{"formula": "rhombohedral perovskite lanthanum aluminate", "case": "chlorine interstitial", "xc": "DD-RSH-CAM", "nearest-neighbor Cl-O distance (charge state +3) [Å]": 1.80}